Computed values

* uncovered (111) face of aluminum, B atom (in B2H5; bonded to 4 H and B) of the adsorbed product of the step B2H6 → H* + B2H5* (B2H6 dissociates at its B-H bond), adsorption density 0.91 nm⁻²: r2SCAN ΔSCF on r2SCAN+rVV10 geometries (remark: its lab check passed, but had no case like this; the product may have lower forms) B 1s binding energy (referenced to the Fermi level, calibrated to one measured line) 189.51 eV
* a-SiO2 (4.1 OH/nm²), B atom (in BHO; bonded to O, and to 2 O of the surface) of the adsorbed product of the step O-H* + O-B(OH)2* → (O)2B(OH)* + H2O (earlier: BCl3 binds at O-H and loses Cl as HCl, then H2O replaces the grafted group's Cl with OH, releasing HCl (twice)), adsorption density 0.69 nm⁻²: r2SCAN ΔSCF on r2SCAN+rVV10 geometries (remark: its lab check passed, but had no case like this; one small patch, and a learned potential made the glass; the surface is metastable, as it has a lower form; the product may have lower forms) B 1s BE (vs. E_vac of the adsorbate-free surface, one-point calibration to experiment) 199.19 eV
* uncovered (111) face of copper, B atom (in BCl2; bonded to 2 Cl, and to 3 Cu of the surface) of the adsorbed product of the step BCl3 → BCl2* + Cl*, adsorption density 1.14 nm⁻²: PBEsol ΔSCF on r2SCAN+rVV10 geometries (remark: its lab check passed, but had no case like this; the product may have lower forms) B 1s binding energy (referenced to the Fermi level, calibrated to one measured line) 190.60 eV
* hydroxylated wurtzite ZnO(0001), with 5.6 bridging OH per nm², B atom (in B2H6; bonded to 3 H, and to O of the surface) of reacted B2H6 (rearranged), coverage 0.92 per nm²: PBEsol ΔSCF on r2SCAN+rVV10 geometries (remark: its lab check passed, but had no case like this; the slab has an unscreened polarization field; the slab's own field lowers the top's lines by roughly 0.2 eV against the substrate's; other products may be lower) B 1s BE (vs. E_vac of the adsorbate-free surface, one-point calibration to experiment) 193.68 eV